Simulation summary

formula & space group & system & theory & result \\
\hline
orthorhombic selenium dioxide & Pmc2$_{1}$ & under biaxial strain of +1% in the (001) plane & PBE+D3(BJ) & first-shell Se bond distance (max.) 1.841 angstrom; perpendicular strain ε$_{⊥}$ along the (001) normal -1.067 % \\
orthorhombic ordered W$_{0.75}$Mo$_{0.25}$Se$_{2}$ & Imm2 & under biaxial strain of +1% in the (001) plane & PBE+D3(BJ) & first-shell Se bond distance (max.) 2.542 angstrom; perpendicular strain ε$_{⊥}$ along the (001) normal -0.253 % \\
triclinic Si$_{3}$GeN$_{4}$SeO & P1 & - & r2SCAN & first-shell Se bond distance (max.) 2.277 angstrom \\
BaAg2TiSe4 & I222 & -2% biaxial strain in the (010) plane & PBEsol & first-shell Se bond distance (max.) 2.517 angstrom; perpendicular strain ε$_{⊥}$ along the (010) normal 2.633 % \\
orthorhombic Mo$_{2}$WNbSe$_{8}$ & Imm2 & under biaxial strain of -0.75% in the (010) plane & PBE+D3(BJ) & first-shell Se bond distance (max.) 2.577 angstrom; perpendicular strain ε$_{⊥}$ along the (010) normal 0.289 % \\
orthorhombic SnPbSSe & Amm2 & - & rev-vdW-DF2 & first-shell Se bond distance (max.) 3.013 angstrom \\
orthorhombic ordered Pb$_{3}$SnSe$_{1.5}$Te$_{2.5}$ & Amm2 & under biaxial strain of -1% in the (001) plane & PBEsol & first-shell Se bond distance (max.) 3.112 angstrom; perpendicular strain ε$_{⊥}$ along the (001) normal 0.113 % \\
monoclinic ordered CdS$_{0.25}$Se$_{0.5}$Te$_{0.25}$ & Pm & under biaxial strain of +1% in the (001) plane & r2SCAN & first-shell Se bond distance (max.) 2.695 angstrom; perpendicular strain ε$_{⊥}$ along the (001) normal -1.092 % \\
NbSe2F & Amm2 & at 4 GPa & PBEsol & first-shell Se bond distance (max.) 2.475 angstrom; volumetric change -8.088 % \\
orthorhombic germanium selenide & - & ε_[001] = +1.5%, uniaxial & r2SCAN+rVV10 & first-shell Se bond distance (max.) 2.558 angstrom; mean lateral strain ε$_{lat}$ -0.359 % \\
NaScSe2O6 & Pnma & - & r2SCAN & first-shell Se bond distance (max.) 1.712 angstrom \\
orthorhombic CBTSe & Ama2 & - & PBE & first-shell Se bond distance (max.) 2.614 angstrom \\
triclinic ordered Sb$_{2}$Se$_{1.5}$Te$_{1.5}$ & P$\bar{1}$ & under biaxial strain of +1% in the (001) plane & r2SCAN+D3(BJ) & first-shell Se bond distance (max.) 3.147 angstrom; perpendicular strain ε$_{⊥}$ along the (001) normal -1.025 % \\
Zn3S2Se & Cm & -2.4% uniaxial strain along [100] & r2SCAN & first-shell Se bond distance (max.) 2.437 angstrom; mean lateral strain ε$_{lat}$ 0.743 % \\
monoclinic ordered MnSe$_{0.5}$Te$_{0.5}$ & P2/m & ε_[001] = -3%, uniaxial & r2SCAN & first-shell Se bond distance (max.) 2.844 angstrom; mean lateral strain ε$_{lat}$ 0.728 % \\
monoclinic PdSe$_{2}$O$_{5}$ & C2/c & under biaxial strain of -2% in the (010) plane & rev-vdW-DF2 & first-shell Se bond distance (max.) 1.819 angstrom; perpendicular strain ε$_{⊥}$ along the (010) normal 1.342 % \\